Calculated properties

TASK on r2SCAN geometries predicts that InP (F-43m) with Hf on 3.12% of the In sites (6.1×10²⁰ cm⁻³) (periodic array of neutral dopants, at the undoped r2SCAN+rVV10 lattice, no spin-orbit coupling) (remark: not checked against measurements) has a computed mean energy of the majority-spin Hf d level in the gap (above the valence band edge) of 1.93 eV, a computed bottom of the majority-spin Hf d level in the gap (above the valence band edge) of 1.86 eV, a computed top of the majority-spin Hf d level in the gap (above the valence band edge) of 2.03 eV, a filling of the majority-spin Hf d level in the gap of 50 % and a share on Hf of the majority-spin Hf d level in the gap of 58 %.